Simulation summary

At the GGA-PBEsol level, MnNi2P [Fm-3m] shows a lowest Γ-point phonon frequency excluding acoustic modes (imaginary reported as negative) of 149.1 1/cm.
According to DFT-LDA, HfO2 [P42/nmc] (-0.8% biaxial strain in the (001) plane) has a calculated electronic band gap of 4.4 eV. Experiment gives unstrained HfO2 (phase not stated) a band gap of 5.93 eV.
According to CHGNet 0.3.0 (machine-learned potential), B2 HfRu has a K0 of 206 GPa.
According to GGA-PBEsol, nickel trialuminide [R-3m] has a DOS within ~0.2 eV of EF of 0.313 states/eV per atom and an average Fermi velocity of 6.884 10⁵ m/s.
At the GGA-PBE level, Cd2SSe [R-3m] shows a mean atomic volume of 23 Å³/atom.
At the DFT-LDA level, LaCeB8C4 [I4/mmm] shows a mean atomic volume of 9 Å³/atom.
According to PET-OMat-S (machine-learned potential), Mn2Ni4InSb [R-3m] has a K0 of 133 GPa.
According to GGA-PBEsol, BaBi2HfO6 [R32] (at 6 GPa) has a mean atomic volume of 16 Å³/atom.